Computed values

Task: estimate the r²SCAN with semicore states result for a Ga atom (bonded to 4 O at 1.80 to 1.89 Å) in amorphous indium-gallium oxide (1:5 In:Ga) (defect-free, quenched sample 3) (remark: such values missed their lab check; a learned potential made the glass).
Answer: quadrupole coupling C_Q of ⁷¹Ga 19.1 MHz

Q: What does rev-vdW-DF2 give for Ti_Ni in NiAl(100) (Al-terminated, site depth 1.4 Å) (remark: this method missed its lab check on pure metals; metastable, as a structure with a displaced host atom lies lower)?
A: The segregation energy (from the like site 4.3 Å deep, negative if this site is favored) is -0.68 eV.

Q: What does r²SCAN on HSE06 geometries give for the W_Hf-Y_Zr associate in HfZrO₄ (Pc) (polar orthorhombic phase, Hf and Zr in alternate (001) planes, charge -1, spin 1, about C1 symmetry, nucleus: Zr with 7 O at 2.04 to 2.25 Å, 3.44 Å from the atom with the most spin)?
A: The net spin on the atom (in its Voronoi cell) is 0.007 electrons.

Q: What does LAK on r²SCAN geometries give for an In atom (with a share of the trapped electrons; neighbours O at 2.23, 2.23, 2.25 and 2.41 Å; nearest metal In at 2.98 Å; 1.84 Å from the defect) at an O vacancy holding one H (charge -1; as H on metal; the missing O was bonded to 3 In; nearest metals In at 1.7 Å, In at 1.8 Å, In at 2.2 Å, Zn at 3.1 Å and In at 3.2 Å) in amorphous InGaZnO4 (remark: such values missed their lab check, which had only other elements; a learned potential made the glass; it may ionize in a larger cell; metals trap two of the electrons, and in HSE06 such forms are almost never as stable as charge +1; the sign means little, as η is near 1)?
A: The quadrupole coupling C_Q of ¹¹⁵In is -137 MHz and the field-gradient asymmetry η is 0.82.

Q: What does r²SCAN-D4//ωB97X-D3(BJ) give for the AlH(CH₃)₂·(CH₃)₃CNH₂ adduct preceding gas-phase protolysis to Al((CH₃)₃CNH)(CH₃)₂ and H₂ (singlet) (remark: not checked against measurements)?
A: The enthalpy at 298 K relative to the separated reactants is -119.0 kJ/mol.

Task: estimate the r²SCAN+rVV10 result for the reaction Si-Si + HCl → Si-Cl + H-Si of one molecule with one Si-Si bond in Si₄₀O₇₀ model of amorphous SiOₓ with x = 1.75 (at one 2.35 Å bond picked for a low transition state, with the attacked Si bonded to 3 O and 1 Si, and the leaving Si to 3 O and 1 Si at angles of 102°, 103° and 132° to the bond, in the product) (remark: the glass is a bond-switching model).
Answer: distance from the attacked Si to the leaving Si 3.97 Å, distance from the attacked Si to the molecule's Cl 2.07 Å, distance from the molecule's Cl to the transferred H 4.73 Å and distance from the leaving Si to the transferred H 1.46 Å

Q: What does HSE give for the Hf_Si-Va_N associate in beta-Si₃N₄ (charge -2, spin 1/2, on the N site with 3 Si at a mean 1.74 Å, about Cs symmetry, nucleus: Si with 3 N at 1.80 to 1.82 Å, 2.62 Å from the atom with the most spin, mean of 2 alike) (remark: the isotropic part lacks core polarization)?
A: The principal ²⁹Si hyperfine value (smallest in size) is 48.7 MHz, the principal ²⁹Si hyperfine value (middle in size) is 61.1 MHz and the principal ²⁹Si hyperfine value (largest in size) is 64.0 MHz.

Q: What does DLPNO-CCSD(T)/CBS//B3LYP-D4 plus ωB97M-V/SMD solvation give for the H₃O⁺-promoted hydrolysis of the Si–N bond of the Si3N4 model cluster Si(NHSiH₃)₂F-NHSiH₃ in water (3 further explicit waters, etchant at 1 mol/L, associative path) (remark: this method missed its lab check; in ωB97M-V/SMD it lies below a neighboring minimum, so is no barrier from that side)?
A: The Gibbs energy of the second transition state relative to the separated reactants (H transfer, 25 °C) is 36.2 kJ/mol and the Gibbs energy of the third transition state relative to the separated reactants (H transfer, 25 °C) is 33.3 kJ/mol.

Q: What does transition-state theory on r²SCAN+rVV10 give for a single Cl adatom on Mo(211) (remark: this method missed its lab check on barriers; the slab's magnetism may be an artefact)?
A: The rate per path of hopping in the easiest direction (25 °C) is 9200 s⁻¹, the rate per path of hopping in the easiest direction (100 °C) is 520000 s⁻¹, the rate per path of hopping in the easiest direction (250 °C) is 5.2e+07 s⁻¹ and the rate per path of hopping in the easiest direction (400 °C) is 6.7e+08 s⁻¹.

Q: What does binary-encounter-Bethe (BEB) theory on G0W0 levels//ωB97X-D3(BJ) give for gaseous In(OSiH3) (name: (siloxo)indium) (remark: not checked against measurements)?
A: The total electron-impact ionization cross section at 70 eV is 10.6 Å², the total electron-impact ionization cross section at 100 eV is 10.3 Å², the total electron-impact ionization cross section at 200 eV is 8.33 Å², the total electron-impact ionization cross section at 500 eV is 5.04 Å² and the total electron-impact ionization cross section at 1000 eV is 3.10 Å².

Task: estimate the rev-vdW-DF2 result for CH₃OH* → CH₃O* + H* on Ru(0001) with 3.1 nm⁻² of preadsorbed N,N'-dimethylacetamidinate (1.59 nm² cell, Me-amd: N,N'-dimethylacetamidinate) (remark: not checked against measurements).
Answer: reaction energy (each species adsorbed separately) -0.39 eV

Q: What does r²SCAN+rVV10 give for ZnO with 8.33% of anion sites occupied by Se, in the layered hexagonal form held flat (stress-free, Zn48O44Se4 cell)?
A: The mean Bader charge of Zn is 1.27 e, the mean Bader charge of O is -1.30 e and the mean Bader charge of Se is -0.87 e.

Q: What does r²SCAN+rVV10 give for the reaction Si-C + CH3OH → Si-OCH3 + H-C of one molecule with one Si-C bond in Si₃₂C₁₆O₄₈H₃₂ model of organosilicate glass (SiCOH) in which one bridge in four is CH₂ (at one 1.86 Å bond picked for a low transition state, with the attacked Si bonded to 3 O and 1 C, and the leaving C to 2 H and 2 Si at angles of 110°, 110° and 112° to the bond, with the molecule beside it, before it reacts) (remark: the glass is a bond-switching model)?
A: The distance from the attacked Si to the leaving C is 1.86 Å, the distance from the attacked Si to the molecule's O is 2.80 Å, the distance from the molecule's O to the transferred H is 0.97 Å and the distance from the leaving C to the transferred H is 3.21 Å.

Task: estimate the HSE result for the C_Si-Te_Si associate in diamond cubic Si (charge +1, spin 1/2, about C3v symmetry, nucleus: Si with 1 C at 1.92 Å and 3 Si at 2.36 to 2.41 Å, 1.92 Å from the atom with the most spin, mean of 3 alike) (remark: sensitive to the k-mesh; rough, as it's sensitive to the k-mesh; the isotropic part lacks core polarization).
Answer: principal ²⁹Si hyperfine value (smallest in size) 23.6 MHz, principal ²⁹Si hyperfine value (middle in size) 24.9 MHz and principal ²⁹Si hyperfine value (largest in size) 26.2 MHz

Task: estimate the PBEsol ΔSCF on r²SCAN+rVV10 geometries result for an N atom (in C6H18HfN3; bonded to 2 C and Hf; one of 3 alike) of the adsorbed product of the step C-H* + Hf(NMe2)4 → C-Hf(NMe2)3* + HNMe2 on H-terminated diamond(111) surface, one H atom per outermost C atom (coverage 1.14 per nm²) (remark: its lab check passed, but had no case like this; the product may have lower forms).
Answer: core-level N 1s binding energy (from the vacuum level of the adsorbate-free surface, calibrated to one measured line) 402.69 eV

Q: What does PBEsol on rescaled r²SCAN geometries give for an added nitrogen atom in amorphous Ta₄N (in one cell, at the most stable site, with nearby atoms Ta 2.08, Ta 2.09, Ta 2.11, Ta 2.14, Ta 2.15 Å away, without zero-point energy) (remark: not checked against measurements; a learned potential made the glass)?
A: The solution energy at the most stable site (per atom, from N2 gas) is -3.01 eV.

Task: estimate the r²SCAN+rVV10 result for the reaction O-H* + B(OiPr)3 → O-B(OiPr)2* + iPrOH (first ligand exchange) on α-cristobalite SiO2(101) with 4.9 single silanols per nm² (1.63 nm² cell).
Answer: H-O distance at the transition state (a bond that the reaction forms) 1.11 Å, B-O distance at the transition state (a bond that the reaction forms) 1.61 Å, O-H distance at the transition state (a bond that the reaction breaks) 1.31 Å, B-O distance at the transition state (a bond that the reaction breaks) 1.55 Å and lower bound on the transition state's imaginary frequency 552 cm-1

Task: estimate the r²SCAN result for C_O + H near the interface of amorphous Al₂O₃ on amorphous InGaZn₄O₇ (6.6 Å into the amorphous InGaZn4O7 from interface 1) (remark: one site in one model; a nearby site is lower; a lower state of another sort isn't counted; includes a wider rearrangement of the stack; an unsure charge correction; the passivant doesn't stay bonded at the defect; its depth differs with its charge; not checked against measurements).
Answer: binding energy (positive if bound) relative to a free H atom (Fermi level at the VBM of amorphous InGaZn4O7) 4.13 eV and binding energy (positive if bound) relative to a free H atom (Fermi level at mid-gap of amorphous InGaZn4O7) 3.47 eV

Task: estimate the r²SCAN with semicore states result for a Ga atom (bonded to 5 O at 1.91 to 1.98 Å) in amorphous Ga-Zn oxide (Ga:Zn = 5:1) (defect-free, quenched sample 7) (remark: such values missed their lab check; a learned potential made the glass).
Answer: quadrupole coupling C_Q of ⁷¹Ga 22.8 MHz

Task: estimate the HSE06 on r²SCAN geometries result for a Ga atom (neighbours O at 1.87, 1.87, 1.97 and 2.01 Å; H at 1.69 Å; nearest metal Ga at 3.19 Å; 1.69 Å from the defect) at an O vacancy with one H 4.2 Å away (charge -1; as H on metal; the missing O was bonded to 2 In and 2 Ga; the metals nearest to the vacant site are In at 1.6 Å, Zn at 1.8 Å, Ga at 1.9 Å, Ga at 3.1 Å and Ga at 3.6 Å) in amorphous In-Ga-Zn oxide (In:Ga:Zn = 2:3:1) (remark: such values missed their lab check; a learned potential made the glass; it may ionize in a larger cell; metals trap two of the electrons, and in HSE06 such forms are almost never as stable as charge +1).
Answer: quadrupole coupling C_Q of ⁷¹Ga -7.6 MHz and field-gradient asymmetry η 0.42

Q: What does ωB97M-V/SMD//B3LYP-D4 with no outer waters give for aqueous-phase [Zr(C₇H₅O₃)(OH)₃(H₂O)₂] (distorted octahedral, singlet, ligand bound by 1 carboxyl O, protonated at phenolic O; ligand, in any protonation state: salicylate)?
A: The Wiberg bond order from Zr to the ligand's carboxyl O is 0.45, the lowest Wiberg bond order from Zr to hydroxide is 0.85, the highest Wiberg bond order from Zr to hydroxide is 0.89 and the Wiberg bond order from Zr to water is 0.28.

Q: What does ωB97X-D3(BJ) give for the gas-phase insertion Si(CH3)4 + SiHCl → CH3SiHClSi(CH3)2CH3?
A: The Hirshfeld charge on the less positive Si at the reaction site in the product is 0.25 e and the Hirshfeld charge on the more positive Si at the reaction site in the product is 0.28 e.

Task: estimate the r²SCAN result for a Ga atom (bonded to 4 O; 2.69 Å from the defect) at interstitial H (charge +1; as a hydroxyl; nearest metals Ga at 2.3 Å, Ga at 2.6 Å, Ga at 2.7 Å, Ga at 3.1 Å and Ga at 3.3 Å) in amorphous gallium-zinc oxide (2:1 Ga:Zn) (remark: such values missed their lab check; a learned potential made the glass; includes a lasting rearrangement of the glass).
Answer: quadrupole coupling C_Q of ⁷¹Ga -12.4 MHz and field-gradient asymmetry η 0.86

Task: estimate the LAK on r²SCAN geometries result for an O atom (bonded to 1 In and 3 Zn at 1.96 to 2.47 Å) in amorphous In-Zn oxide (In:Zn = 1:3) (defect-free, quenched sample 5) (remark: such values missed their lab check; a learned potential made the glass).
Answer: quadrupole coupling C_Q of ¹⁷O -2.25 MHz

Task: estimate the RPBE//rev-vdW-DF2 result for the reaction Rh(CH2CHCHCH2)(Cp)* + O* → Rh(CH2CHCCH2)(Cp)* + OH* on Rh(111) precovered with 10.2 O per nm² (1.57 nm² cell) (remark: an adsorbate's ring lies on the surface, and has nearly left its metal; the barrier may be too high, as the path starts above the reactants' lowest state).
Answer: activation barrier from the separately adsorbed reactants 0.53 eV

Q: What does GGA-PBEsol give for the band of the Mo-O stretch of O bonded to Ir and Mo (one mode per cell) at the reacting site after the step MoOCl4 → MoOCl3* + Cl* on clean Ir(111) (1.0 nm² cell) (remark: not checked against measurements; the product may have lower forms)?
A: The infrared intensity (per cell, field normal to the surface) is 0.1 km/mol.

Q: What does r²SCAN+rVV10 give for the reaction Si-O + HCl → Si-Cl + H-O of one molecule with one Si-O bond in glassy Al₂SiO₅ (at one 1.6 Å bond picked for a low transition state, with the attacked Si bonded to 4 O, and the leaving O to 1 Si and 1 Al at an angle of 115° to the bond, before the molecule comes) (remark: a learned potential made the glass)?
A: The Bader charge of the attacked Si is 3.24 e and the Bader charge of the leaving O is -1.62 e.

Q: What does HSE06 on r²SCAN geometries give for an O atom (bonded to 1 Ga and 2 Zn; 3.65 Å from the defect) at interstitial H (charge -1; as a hydroxyl; nearest metals Zn at 2.3 Å, Zn at 2.5 Å, Ga at 2.6 Å, Ga at 2.6 Å and Zn at 2.7 Å) in amorphous phase of In-Ga-Zn-O with 1:3:6 cation stoichiometry (remark: such values missed their lab check; a learned potential made the glass; it may ionize in a larger cell; metals trap two of the electrons, and in HSE06 such forms are almost never as stable as charge +1)?
A: The quadrupole coupling C_Q of ¹⁷O is 4.91 MHz.

Q: What does r²SCAN on r²SCAN+rVV10 geometries give for intact adsorbed AlCl3 on amorphous HfO2 with 6.7 F per nm² (coverage 0.84 per nm²) (remark: one small patch, and a learned potential made the glass; the surface is metastable, as it has a lower form)?
A: The shift of the vacuum level by the adsorbate (relative to the adsorbate-free surface) is 0.06 eV.

Q: What does HSE give for an O vacancy with added 2 F near the interface of amorphous HfO2 on amorphous SiO2 (2.0 Å into the amorphous HfO2 from interface 1) (remark: one site in one model; the defect moves or rebonds away from this site; a lower structure may be missing; not checked against measurements)?
A: The binding energy (positive if bound) relative to 2 free F atoms (charge +2 before and after) is 6.05 eV, the binding energy (positive if bound) relative to 2 free F atoms (Fermi level at the VBM of amorphous HfO2) is 6.05 eV and the binding energy (positive if bound) relative to 2 free F atoms (Fermi level at mid-gap of amorphous HfO2) is 9.39 eV.

Task: estimate the r²SCAN ΔSCF on r²SCAN+rVV10 geometries result for a surface O atom (bonded to H and Al, and to W of the adsorbate; donating 2 H bonds to O; 0.7 Å above the adsorbate-free surface's top heavy atom) beside intact adsorbed WOCl4 on surface-hydroxylated (0001) α-Al₂O₃ (areal density of bridging OH = 15.3 nm⁻²) (coverage 0.73 per nm²) (remark: its lab check passed, but had no case like this; a bond of the surface opens).
Answer: core-level O 1s binding energy (from the vacuum level of the adsorbate-free surface, calibrated to one measured line) 536.23 eV, core-level O 1s binding-energy shift (relative to the substrate's own line) 1.99 eV, initial-state part of the O 1s shift (relative to the substrate's own line) 2.48 eV and final-state (screening) part of the O 1s shift (relative to the substrate's own line) -0.49 eV

Task: estimate the r²SCAN with semicore states result for a Zn atom (bonded to 4 O at 1.95 to 2.08 Å) in amorphous In-Ga-Zn oxide (In:Ga:Zn = 1:4:1) (defect-free, quenched sample 3) (remark: such values missed their lab check; a learned potential made the glass; the sign means little, as η is near 1).
Answer: quadrupole coupling C_Q of ⁶⁷Zn 22.0 MHz